Simulation summary

Formula  Functional  Ionization energy (HSE06) [eV]  EA (HSE06) [eV]
(101)-oriented chalcopyrite ZnSiP2 surface  HSE06, with the vacuum from r2SCAN+rVV10  5.41  3.44